First-principles data

(2×1)-reconstructed Si(100) carrying one H on every dimer atom, etch step (*Si)2(*SiH)SiH + Br2(g) → (*Si)2(*SiH)SiBr + HBr(g) (Br2 replacing H), cell area 1.18 nm² by r²SCAN+rVV10 => ZPVE correction to the adsorption energy before reaction 0.01 eV
β-Si3N4(0001) without adsorbates, reaction SiMe3(NMe2) → SiMe3* + NMe2* (dissociative adsorption), surface supercell of 1.50 nm² by r²SCAN+rVV10 => change in zero-point energy on adsorption, before reaction 0.00 eV, difference in zero-point energy between the product and the separated reactants (product minus reactants) 0.01 eV
hydroxylated HfO2 (monoclinic) (001), 7.6 bridging OH/nm^2, reaction O-H* + Hf(NMe2)4 → O-Hf(NMe2)3* + HNMe2 (first ligand exchange), surface supercell of 1.06 nm² by r²SCAN+rVV10 => change in zero-point energy on adsorption, before reaction 0.02 eV, zero-point energy correction to the reaction energy from the separated reactants to the separated products 0.00 eV
Si0.5Ge0.5(100)-(2×1), with one H on each dimer atom, etch step (*Ge)2(*SiH)GeH + Cl2(g) → (*Ge)(*SiH)GeHCl + *GeCl (Cl2 breaking the Ge-Ge back bond), cell area 1.22 nm² by r²SCAN+rVV10 (remark: one random arrangement of the alloy) => ZPVE correction to the adsorption energy before reaction 0 eV, reaction ZPE change, ΔZPE_rxn (product minus separated reactants) 0.03 eV
α-cristobalite SiO2(101) with 4.9 single silanols per nm², reaction O-AlMe2* + NH2 → O-AlMe(CH2)* + NH3 (hydrogen abstraction by a radical; following O-H* + AlMe3 → O-AlMe2* + CH4; the grafted Al is bonded to one O and one OH of the surface), 1.63 nm² cell by r²SCAN+rVV10 (remark: no other adsorption site was searched) => ZPE contribution to the adsorption energy of the intact reactant 0.10 eV
bare wurtzite ZnO(10-10), ligand transfer O* + BF3 → O-BF2* + F*, which hands F to a top Zn atom (originally bonded to 3 O), 1.34 nm² cell by r²SCAN+rVV10 => ZPVE correction to the adsorption energy before reaction 0.03 eV, reaction ZPE change, ΔZPE_rxn (product minus separated reactants) 0.02 eV
GaN(10-10), outermost Ga atoms each bonded to one NH2, outermost N atoms each bonded to one H, reaction N-GaMe2* + H → N-GaMe* + CH4 (ligand's removal by a hydrogen atom; following N-H* + GaMe3 → N-GaMe2* + CH4; the grafted Ga is bonded to one N and one NH2 of the surface), surface supercell of 0.99 nm² by r²SCAN+rVV10 (remark: that state lies past the path's highest saddle) => change in zero-point energy on adsorption, before reaction 0.02 eV
otherwise H-covered 4H-SiC(000-1) with bilayer steps, reaction SiH4(g) → SiH3* + H* (dissociative adsorption; SiH3 goes to the Si atom and H to the C atom) at an atom of a step's edge and the lower terrace's nearest (bare Si and bare C), 2.62 nm² cell by r²SCAN+rVV10 => change in zero-point energy on adsorption, before reaction 0.02 eV, difference in zero-point energy between the product and the separated reactants (product minus reactants) 0.16 eV